At the HSE12 level, PdAuIn₂ (space group P-3m1) shows a D(E) averaged from about 0.2 eV below to about 0.2 eV above EF of 0.352 states/eV per atom, a Fermi-surface average of vF of 10.74 10⁵ m/s, a Voigt–Reuss–Hill shear modulus of 11.61 GPa, a Young's modulus E in the Hill approximation of 33.39 GPa, an elastic modulus C11 of 92.91 GPa and an elastic modulus C12 of 90.98 GPa.
At the HSE06 level, TiPdGe (space group P-62m) (-1% uniaxial strain along [11-20]) shows a D(E) averaged from about 0.2 eV below to about 0.2 eV above EF of 0.237 states/eV per atom, an elastic strain energy of 0.857 meV per atom and a σ (uniaxial, tension positive) of -1.768 GPa.